Computed values

r2SCAN run on tetragonal NaMgBN2 [I-4m2], -2.25% [001] uniaxial strain, lateral dimensions fixed finished: energy difference ΔE with respect to the unstrained lattice = 2.723 meV/atom, uniaxial stress (tension positive) = -2.616 GPa
r2SCAN+SOC run on Lu2Ti2O7 [C2/m], +3% uniaxial strain along [001] finished: energy difference ΔE with respect to the unstrained lattice = 5.115 meV/atom, uniaxial stress (tension positive) = 3.940 GPa
r2SCAN+SOC run on Ti4Ni4In2BiSb [I-4], -0.5% biaxial strain in the (001) plane finished: energy difference ΔE with respect to the unstrained lattice = 0.694 meV/atom, average in-plane stress (tensile positive) = -1.285 GPa
LDA run on L12 Pd3Sn [Pm-3m], +1.5% biaxial strain in the (111) plane finished: energy difference ΔE with respect to the unstrained lattice = 6.617 meV/atom, average in-plane stress (tensile positive) = 4.458 GPa
LDA run on geikielite (magnesium metatitanate) [R-3], +1% (11-20) biaxial strain finished: energy difference ΔE with respect to the unstrained lattice = 1.936 meV/atom, average in-plane stress (tensile positive) = 3.084 GPa
PBEsol run on Nowotny–Juza lithium zinc nitride, uniaxial [111] strain of -0.5% finished: energy difference ΔE with respect to the unstrained lattice = 0.167 meV/atom, uniaxial stress (tension positive) = -0.976 GPa
HSE06+D3(BJ) run on monoclinic Zr4P2Se3S [Pm], uniaxial [100] strain of -0.75% finished: energy difference ΔE with respect to the unstrained lattice = 0.580 meV/atom, uniaxial stress (tension positive) = -1.176 GPa
r2SCAN run on tetragonal Zn2STe [P-4m2], uniaxial [001] strain of -0.8% finished: energy difference ΔE with respect to the unstrained lattice = 0.223 meV/atom, uniaxial stress (tension positive) = -0.347 GPa
r2SCAN+D3(BJ)-ATM run on quicklime (CaO), +1.6% (111) biaxial strain finished: energy difference ΔE with respect to the unstrained lattice = 5.349 meV/atom, average in-plane stress (tensile positive) = 3.842 GPa
LDA run on CaSnO3 [R-3], +2% biaxial strain in the (0001) plane finished: energy difference ΔE with respect to the unstrained lattice = 9.809 meV/atom, average in-plane stress (tensile positive) = 5.914 GPa
PET-MAD-S 1.6 (machine-learned potential) run on cubic potassium sodium iridium hydride (K2NaIrH6) [Fm-3m], -1.6% (110) biaxial strain finished: energy difference ΔE with respect to the unstrained lattice = 1.472 meV/atom, average in-plane stress (tensile positive) = -1.161 GPa
AM05 run on AgAlTe2 [I-42d], +1.6% biaxial strain in the (110) plane, other dimensions held finished: energy difference ΔE with respect to the unstrained lattice = 4.969 meV/atom, average in-plane stress (tensile positive) = 1.604 GPa
PET-OMAD-S (machine-learned potential) run on ramsdellite titania [Pnma], -1.2% (100) biaxial strain finished: energy difference ΔE with respect to the unstrained lattice = 2.178 meV/atom, average in-plane stress (tensile positive) = -2.715 GPa
PBEsol run on trigonal Al6P2AsSb3 [P3m1], +3% (11-20) biaxial strain finished: energy difference ΔE with respect to the unstrained lattice = 18.13 meV/atom, average in-plane stress (tensile positive) = 3.771 GPa
SevenNet-l3i5 (machine-learned potential) run on orthorhombic chromium indium boride (Cr2InB2) [Cmmm], uniaxial [010] strain of +1.5% finished: energy difference ΔE with respect to the unstrained lattice = 0.830 meV/atom, uniaxial stress (tension positive) = 1.578 GPa
r2SCAN run on rhombohedral SiGe3 [R3m], biaxially strained by +3% in the (0001) plane, cell otherwise fixed finished: energy difference ΔE with respect to the unstrained lattice = 23.27 meV/atom, average in-plane stress (tensile positive) = 5.240 GPa